- Ge(111) surface with 2/3 ML of As and 1/3 ML of P at a strain of +2.5%: LDA (remark: counted from the hydrogen-terminated face) surface stress change 2.43 N/m